Simulation summary

Within r²SCAN, RhSbS (space group #29) is found to have a bulk modulus of 132 GPa. Within r²SCAN, cesium fluorosulfate (space group #14) is found to have a bulk modulus of 18 GPa. C8H13NO2 (space group #4) was studied in r2SCAN+rVV10, where its bulk modulus equals 11 GPa. Within r²SCAN, TiRhCuGa (space group F-43m) is found to have a bulk modulus of 180 GPa. AgInZrTe3 (space group #11) was studied in r2SCAN+rVV10, where its bulk modulus equals 32 GPa. beta-KBiP2Se6 was studied in r2SCAN+rVV10, where its bulk modulus equals 21 GPa. Within r²SCAN, Y5Pd2Sb (space group #140) is found to have a bulk modulus of 70 GPa. Within r2SCAN+rVV10, BaCaAg2As2 (space group #164) is found to have a bulk modulus of 58 GPa. Within r²SCAN, Ca4Zn2N (space group #141) is found to have a bulk modulus of 43 GPa. Within r2SCAN+U+rVV10, Co2(TeO3)Cl2 (space group P21/m) is found to have a bulk modulus of 54 GPa. In the lab, Al5SiO9.5 (alloy, mullite, Pbam) shows a bulk modulus of 169.4 GPa (single crystal, 298 K, derived from single-crystal elastic constants, Brillouin spectroscopy). Within r²SCAN, Al10Si2O19 (space group #6) is found to have a bulk modulus of 125 GPa. Within r²SCAN, Eu5Ru2O12 (space group C2/m) is found to have a bulk modulus of 146 GPa. YPd5Au2 (space group I4/mmm) was studied in r²SCAN, where its bulk modulus equals 150 GPa. Zr2V3Ru (space group P63/mmc) was studied in r²SCAN, where its bulk modulus equals 162 GPa. Within r²SCAN, thallium metaborate (space group #76) is found to have a bulk modulus of 22 GPa. ScRhGa3 (space group #221) was studied in r²SCAN, where its bulk modulus equals 125 GPa. Y2CoNiGe4 (space group #38) was studied in r²SCAN, where its bulk modulus equals 113 GPa. CaAg3In2 (space group #12) was studied in r²SCAN, where its bulk modulus equals 64 GPa. Sc2CuIn3 (space group #25) was studied in r²SCAN, where its bulk modulus equals 78 GPa. Y3SbS (space group #63) was studied in r2SCAN+rVV10, where its bulk modulus equals 77 GPa. Within r²SCAN, Ca3AuSn2 (space group P4/mmm) is found to have a bulk modulus of 47 GPa. Within r²SCAN, Ni6CuZn (space group #187) is found to have a bulk modulus of 197 GPa. C12H11Br2CuN3 (space group P21) was studied in r2SCAN+rVV10, where its bulk modulus equals 12 GPa. Within r2SCAN+rVV10, BiRuO5 (space group #1) is found to have a bulk modulus of 28 GPa.